DFT results

[r2SCAN+rVV10] HfNiSi2 (P4/nmm): calculated VBM–CBM gap = 0.0 eV